Calculated properties

Calculations on an O atom (bonded to 1 In, 1 Ga and 1 Zn; 3.20 Å from the defect) at interstitial H (charge -1; as H on metal; nearest metals In at 1.9 Å, In at 1.9 Å, Ga at 3.2 Å, Ga at 3.2 Å and Zn at 3.3 Å) in low-density a-InGaZnO₄ model with ρ = 4.75 g·cm⁻³ with LAK on r2SCAN geometries (remark: such values missed their lab check; a learned potential made the glass; usually not the lowest form at this charge; includes a lasting rearrangement of the glass) yield a ¹⁷O quadrupolar coupling constant C_Q of 4.75 MHz.
Calculations on an O atom (bonded to 4 In; 2.68 Å from the defect) at an O vacancy holding two H (charge 0; as two H on metals; the missing O was bonded to 1 In and 2 Ga; nearest metals Ga at 1.8 Å, In at 2.1 Å, Ga at 2.9 Å, Ga at 3.0 Å and Ga at 3.3 Å) in amorphous indium-gallium oxide (1:1 In:Ga) with r2SCAN (remark: such values missed their lab check; a learned potential made the glass; includes a lasting rearrangement of the glass) yield a ¹⁷O quadrupolar coupling constant C_Q of -2.00 MHz and a quadrupolar asymmetry parameter η_Q of 0.71.
Calculations on an O atom (bonded to 2 In and 1 Ga; 3.87 Å from the defect) at interstitial H (charge -1; as a hydroxyl; nearest metals In at 2.3 Å, Zn at 2.4 Å, In at 2.5 Å, Zn at 2.5 Å and In at 2.7 Å) in a-In–Ga–Zn–O with cation ratio In:Ga:Zn = 4:1:1 with HSE06 on r2SCAN geometries (remark: such values missed their lab check; a learned potential made the glass; it may ionize in a larger cell; metals trap two of the electrons, and in HSE06 such forms are almost never as stable as charge +1) yield a ¹⁷O quadrupolar coupling constant C_Q of 6.21 MHz.
Calculations on an O atom (bonded to 2 In and 2 Zn; 3.35 Å from the defect) at an O vacancy (charge 0; the missing O was bonded to 2 In and 2 Zn; nearest metals Zn at 1.7 Å, Zn at 1.8 Å, In at 2.4 Å, In at 2.7 Å and Zn at 2.7 Å) in a-In–Ga–Zn–O with cation ratio In:Ga:Zn = 5:1:3 with r2SCAN (remark: such values missed their lab check; a learned potential made the glass) yield a ¹⁷O quadrupolar coupling constant C_Q of -2.57 MHz and a quadrupolar asymmetry parameter η_Q of 0.84.
With r2SCAN, we obtain for an O atom (bonded to 3 In and 1 Ga at 1.99 to 2.44 Å) in a-In–Ga–Zn–O with cation ratio In:Ga:Zn = 2:1:1 (defect-free, quenched sample 3) (remark: such values missed their lab check; a learned potential made the glass) a ¹⁷O quadrupolar coupling constant C_Q of -2.54 MHz and a quadrupolar asymmetry parameter η_Q of 0.72.
With LAK on r2SCAN geometries, we obtain for an O atom (bonded to 3 Ga; 1.99 Å from the defect) at interstitial H (charge -1; as a hydroxyl; nearest metals Ga at 2.3 Å, Ga at 2.4 Å, Ga at 2.4 Å, Ga at 2.9 Å and Ga at 3.0 Å) in amorphous gallium-zinc oxide (5:1 Ga:Zn) (remark: such values missed their lab check; a learned potential made the glass; metals trap two of the electrons, and in HSE06 such forms are almost never as stable as charge +1) a ¹⁷O quadrupolar coupling constant C_Q of 5.06 MHz.
Calculations on an O atom (bonded to 1 In and 3 Zn at 1.93 to 2.16 Å) in amorphous indium-zinc oxide (1:3 In:Zn) (defect-free, quenched sample 2) with LAK on r2SCAN geometries (remark: such values missed their lab check; a learned potential made the glass) yield a ¹⁷O quadrupolar coupling constant C_Q of -1.70 MHz.
Calculations on an O atom (bonded to 2 Ga and 1 Zn at 1.81 to 1.95 Å) in a-In–Ga–Zn–O with cation ratio In:Ga:Zn = 4:2:3 (defect-free, quenched sample 1) with HSE06 on r2SCAN geometries (remark: such values missed their lab check; a learned potential made the glass) yield a ¹⁷O quadrupolar coupling constant C_Q of 4.45 MHz.
With r2SCAN, we obtain for an O atom (bonded to 1 In, 1 Ga and 2 Zn; to 1 In, 1 Ga and 1 Zn without the defect; 3.96 Å from the defect) at interstitial H (charge -1; as H on metal; nearest metals Ga at 1.6 Å, Zn at 2.1 Å, Ga at 2.6 Å, Zn at 2.7 Å and Ga at 3.1 Å) in a-In–Ga–Zn–O with cation ratio In:Ga:Zn = 1:1:2 (remark: such values missed their lab check; a learned potential made the glass; usually not the lowest form at this charge) a ¹⁷O quadrupolar coupling constant C_Q of -3.01 MHz and a quadrupolar asymmetry parameter η_Q of 0.77.
Calculations on an O atom (bonded to 1 In, 2 Ga and 1 Zn at 1.86 to 2.37 Å) in a-In–Ga–Zn–O with cation ratio In:Ga:Zn = 1:2:1 (defect-free, quenched sample 3) with HSE06 on r2SCAN geometries (remark: such values missed their lab check; a learned potential made the glass) yield a ¹⁷O quadrupolar coupling constant C_Q of 4.31 MHz.
With r2SCAN, we obtain for an O atom (bonded to 3 In and 1 Zn; 2.61 Å from the defect) at an O vacancy (charge +2; the missing O was bonded to 2 In and 2 Zn; nearest metals Zn at 2.3 Å, In at 2.5 Å, In at 2.7 Å, Zn at 3.1 Å and Zn at 3.2 Å) in amorphous In-Zn oxide (In:Zn = 1:1) (remark: such values missed their lab check; a learned potential made the glass) a ¹⁷O quadrupolar coupling constant C_Q of 2.32 MHz and a quadrupolar asymmetry parameter η_Q of 0.21.
With r2SCAN, we obtain for an O atom (bonded to 3 Ga; 2.99 Å from the defect) at an O vacancy holding one H (charge -1; as H on metal; the missing O was bonded to 1 In and 2 Ga; nearest metals Ga at 1.9 Å, In at 2.0 Å, Ga at 2.4 Å, Ga at 3.4 Å and Ga at 3.6 Å) in amorphous In-Ga oxide (In:Ga = 1:5) (remark: such values missed their lab check; a learned potential made the glass; metals trap two of the electrons, and in HSE06 such forms are almost never as stable as charge +1) a ¹⁷O quadrupolar coupling constant C_Q of 4.94 MHz and a quadrupolar asymmetry parameter η_Q of 0.34.
Calculations on an O atom (bonded to 4 Zn; 2.68 Å from the defect) at interstitial H (charge -1; as H on metal; nearest metals Zn at 1.6 Å, Zn at 1.8 Å, Zn at 1.9 Å, Zn at 3.3 Å and Zn at 3.4 Å) in amorphous gallium-zinc oxide (1:5 Ga:Zn) with HSE06 on r2SCAN geometries (remark: such values missed their lab check; a learned potential made the glass; usually not the lowest form at this charge) yield a ¹⁷O quadrupolar coupling constant C_Q of 1.81 MHz.
With HSE06 on r2SCAN geometries, we obtain for an O atom (bonded to 1 In and 3 Zn; 3.73 Å from the defect) at an O vacancy holding two H (charge +2; as one H on metal and a hydroxyl; the missing O was bonded to 2 In and 2 Zn; nearest metals In at 2.2 Å, In at 2.6 Å, Zn at 2.7 Å, Zn at 3.0 Å and In at 3.8 Å) in a-In–Ga–Zn–O with cation ratio In:Ga:Zn = 2:1:2 (remark: such values missed their lab check; a learned potential made the glass; the structure isn't a minimum in HSE06; the sign means little, as η is near 1) a ¹⁷O quadrupolar coupling constant C_Q of -1.90 MHz.
Calculations on an O atom (bonded to 1 In, 1 Ga and 1 Zn; to 1 In, 1 Ga and 2 Zn without the defect; 3.41 Å from the defect) at interstitial H (charge -1; as H on metal; nearest metals Zn at 1.7 Å, In at 1.9 Å, Zn at 2.5 Å, In at 2.9 Å and Zn at 3.2 Å) in amorphous In-Ga-Zn oxide (In:Ga:Zn = 1:1:4) with r2SCAN (remark: such values missed their lab check; a learned potential made the glass; usually not the lowest form at this charge) yield a ¹⁷O quadrupolar coupling constant C_Q of 4.11 MHz and a quadrupolar asymmetry parameter η_Q of 0.15.
With r2SCAN, we obtain for an O atom (bonded to 2 In and 2 Zn; 3.19 Å from the defect) at an O vacancy holding two H (charge 0; as two H on metals; the missing O was bonded to 2 In, 1 Ga and 1 Zn; nearest metals In at 1.8 Å, Ga at 2.1 Å, Zn at 2.4 Å, In at 2.4 Å and In at 3.4 Å) in a-In–Ga–Zn–O with cation ratio In:Ga:Zn = 2:3:1 (remark: such values missed their lab check; a learned potential made the glass) a ¹⁷O quadrupolar coupling constant C_Q of 1.56 MHz and a quadrupolar asymmetry parameter η_Q of 0.43.